Calculated properties

| Crystal | System | Method | Remark | Energy of the transition state relative to the gas-phase reactant [eV] | Energy of the transition state less that on the clean surface, both relative to the gas [eV] |
|---|---|---|---|---|---|
| MoCl4* dissociation to MoCl3* + Cl* on NH/Mo(110) with 10.7 NH species/nm² | cell cross-section 1.12 nm^2 | rev-vdW-DF2 | this method missed its lab check on clean surfaces' barriers | -3.10 | 2.48 |